{"compound": "magnesium vanadium sulfide MgV2S4", "space_group": "Pnnm", "method": "HSE06", "calculated density [g/cm³]": 3.744, "avg. NN distance r_NN [Å]": 2.357, "lattice parameter along the a axis [Å]": 5.509, "b lattice parameter [Å]": 12.71, "unit-cell edge length c [Å]": 3.224, "mean bond length between the V site and its 6 nearest neighbours [Å]": 2.349}
{"compound": "C6H12Se2", "space_group": "P-1", "method": "HSE06+D3", "calculated density [g/cm³]": 1.865, "avg. NN distance r_NN [Å]": 1.185, "lattice parameter along the a axis [Å]": 4.554, "b lattice parameter [Å]": 9.721, "unit-cell edge length c [Å]": 10.91, "mean first-shell distance at the Se site [Å]": 1.861}
{"compound": "Pt2PdCo3", "space_group": "P3m1", "method": "r2SCAN", "calculated density [g/cm³]": 14.00, "avg. NN distance r_NN [Å]": 2.552, "lattice parameter along the a axis [Å]": 2.678, "unit-cell edge length c [Å]": 12.86, "mean bond length between the Co site and its 12 nearest neighbours [Å]": 2.619}
{"compound": "cadmium magnesium telluride Cd3Mg5Te8", "space_group": "R3m", "method": "r2SCAN", "calculated density [g/cm³]": 4.478, "avg. NN distance r_NN [Å]": 2.806, "lattice parameter along the a axis [Å]": 4.598, "unit-cell edge length c [Å]": 89.91, "mean bond length between the Mg site and its 4 nearest neighbours [Å]": 2.802}
{"compound": "A15 V3Au", "space_group": "Pm-3n", "lab value": "a = 4.883 Å (A15)", "method": "r2SCAN", "calculated density [g/cm³]": 10.22, "avg. NN distance r_NN [Å]": 2.494, "lattice parameter along the a axis [Å]": 4.845, "mean bond length between the Au site and its 12 nearest neighbours [Å]": 2.708}
{"compound": "manganese cobalt germanide Mn4CoGe", "space_group": "Cmmm", "method": "PBEsol", "remark": "doubtful", "calculated density [g/cm³]": 8.724, "avg. NN distance r_NN [Å]": 2.461, "lattice parameter along the a axis [Å]": 3.477, "b lattice parameter [Å]": 10.89, "unit-cell edge length c [Å]": 3.532, "mean bond length between the Co site and its 12 nearest neighbours [Å]": 2.527}
{"compound": "BaAg2SnSe2Te2", "space_group": "Fmm2", "method": "HSE06", "calculated density [g/cm³]": 5.829, "avg. NN distance r_NN [Å]": 2.766, "lattice parameter along the a axis [Å]": 10.41, "b lattice parameter [Å]": 10.96, "unit-cell edge length c [Å]": 8.831, "mean bond length between the Sn site and its 4 nearest neighbours [Å]": 2.634}
{"compound": "Hf2TaVCr8 intermetallic", "space_group": "P-4m2", "method": "r2SCAN", "calculated density [g/cm³]": 10.07, "avg. NN distance r_NN [Å]": 2.573, "lattice parameter along the a axis [Å]": 4.894, "unit-cell edge length c [Å]": 6.914, "mean bond length between the V site and its 16 nearest neighbours [Å]": 2.890}
{"compound": "Fe2CdSi", "space_group": "P4/mmm", "method": "PBEsol", "calculated density [g/cm³]": 8.322, "avg. NN distance r_NN [Å]": 2.453, "lattice parameter along the a axis [Å]": 2.776, "unit-cell edge length c [Å]": 6.530, "mean bond length between the Cd site and its 14 nearest neighbours [Å]": 2.854}
{"compound": "cadmium copper oxide CdCu2O3", "space_group": "Cmmm", "method": "PBEsol", "calculated density [g/cm³]": 6.881, "avg. NN distance r_NN [Å]": 1.990, "lattice parameter along the a axis [Å]": 3.863, "b lattice parameter [Å]": 11.36, "unit-cell edge length c [Å]": 3.162, "mean bond length between the Cd site and its 8 nearest neighbours [Å]": 2.477}
{"compound": "Ga2AlAsN2", "space_group": "C222_1", "method": "r2SCAN", "calculated density [g/cm³]": 5.221, "avg. NN distance r_NN [Å]": 2.034, "lattice parameter along the a axis [Å]": 4.885, "b lattice parameter [Å]": 14.29, "unit-cell edge length c [Å]": 4.907, "mean bond length between the N site and its 4 nearest neighbours [Å]": 1.999}
{"compound": "ZrMoWO8", "space_group": "Cm", "system": "at 6 GPa", "method": "PBEsol", "calculated density [g/cm³]": 5.982, "avg. NN distance r_NN [Å]": 1.798, "shortest Zr–X distance (X in the first shell) [Å]": 2.034, "distance from Zr to its farthest first-shell neighbor [Å]": 2.095, "dilatation ΔV/V [%]": -23.82}